Computed values

We ran DFT (r2SCAN) on the (0001) surface of SrIr2P2 (P3221) (ending in Ir over P, from the bulk band edges) and found that its IP is 4.23 eV.
When In on Ga's site next to Mg on Ga's site in zinc-blende GaAs (F-43m) is calculated with hybrid DFT (HSE06), the binding energy (positive if bound) for EF at the VBM is -0.01 eV, the binding energy (positive if bound) for EF at midgap is -0.01 eV, the binding energy (positive if bound) for EF at the CBM is -0.01 eV and the binding energy (positive if bound) for neutral pair from neutral constituents is -0.01 eV.
We ran r²SCAN with HSE06 band edges on Zr_Y in tetragonal yttrium oxytelluride (I4/mmm, tetragonal) (remark: further charges may be stable) and found that its unpaired-electron count n_unp at a net charge of +1 is 0.00 and its unpaired-electron count n_unp at a net charge of 0 is 1.
When a (101) slab of tetragonal Al8Fe4Hf (I4/mmm, tetragonal) (Al-terminated, with Fe2Al2 beneath and, on the other side, Al-terminated, with HfFe2Al2 beneath) is calculated with DFT (r2SCAN), the γ_avg is 1.95 J/m2 and the mean direction-averaged surface stress (tensile positive) is 1.0 N/m.
When a (100) slab of cubic ZnRh2Ge (Fm-3m, cubic) (terminated by half a plane of ZnGe, with 2 Rh beneath) is calculated with DFT (r2SCAN), the work function is 4.30 eV.
When a (10-11) slab of hexagonal sodium phosphide (Na-terminated, with 2 Na beneath) is calculated with DFT (r2SCAN), the specific surface energy is 0.45 J/m2.
We ran r²SCAN+rVV10 on the (110) surface of K3BP2 (C2/c) (ending in P over K, from the bulk band edges) and found that its electron affinity (EA) is 1.83 eV.
We ran DFT (r2SCAN) on the (001) surface of La2Cu3Ga (Fmmm) (ending in CuGa over 2 Cu and, on the other side, ending in 2 La over CuGa) and found that its γ_avg is 1.24 J/m2 and its mean direction-averaged surface stress (tensile positive) is 0.9 N/m.
When a (0001) slab of rhombohedral ZnYPO (R-3m, rhombohedral) (Zn-terminated, with P beneath) is calculated with DFT (r2SCAN), the outward shift δz of outer Zn atoms with respect to mid-slab is -0.25 Å.
When a (100) slab of tetragonal Sn2TiO6 (P42/mnm, tetragonal) (terminated by 3 O, with TiSn2 beneath, from the bulk band edges) is calculated with hybrid DFT (HSE06), the electron affinity (EA) is 5.38 eV.
When V_Cd in monoclinic CdMg2Te3 (Cc, monoclinic) (at the allowed chemical potentials that minimize its formation energy) is calculated with r²SCAN+rVV10 with HSE06 band edges, the defect formation energy ΔHD,q (q = +2, EF = EV) is 1.47 eV, the defect formation energy ΔHD,q (q = 0, EF = EV) is 2.50 eV, the defect formation energy ΔHD,q (q = -1, EF = EV) is 2.81 eV and the defect formation energy ΔHD,q (q = -2, EF = EV) is 4.17 eV.
When Ge_i in tetragonal Ga2GeSe (I-42d, tetragonal) (at the allowed chemical potentials that minimize its formation energy) is calculated with r²SCAN with HSE06 band edges, the E_form (EF at midgap) is 2.90 eV.
We ran hybrid DFT (HSE06) on Li_Cd in tetragonal ordered Mg0.5Cd0.5GeAs2 (I-4, tetragonal) and found that its (-/0) defect level above the top of the valence band is 0.02 eV and its (-/0) defect level below the bottom of the conduction band is 1.09 eV.
When a (102) slab of tetragonal Ti2La3O7 (I4/mmm, tetragonal) (TiO2-terminated, with La beneath) is calculated with DFT (r2SCAN), the outward shift δz of outer Ti atoms with respect to mid-slab is -0.48 Å and the outward shift δz of outer O atoms with respect to mid-slab is -0.40 Å.
When the (La_Zr–Si_Hf) defect complex in monoclinic ordered Hf0.5Zr0.5O2 (Pc, monoclinic) (atomically ordered alloy) is calculated with hybrid DFT (HSE06) (remark: the host may rearrange around La_Zr–Si_Hf(+1)), the binding energy (positive if bound) for (La_Zr-Si_Hf)^{+} from La_Zr^{0} + Si_Hf^{+} is 0.89 eV.
When a (100) slab of monoclinic C5H8O5Zn (P21/c, monoclinic) (H-terminated, with H beneath, from the bulk band edges) is calculated with hybrid DFT (HSE06), the electron affinity (EA) is 1.00 eV.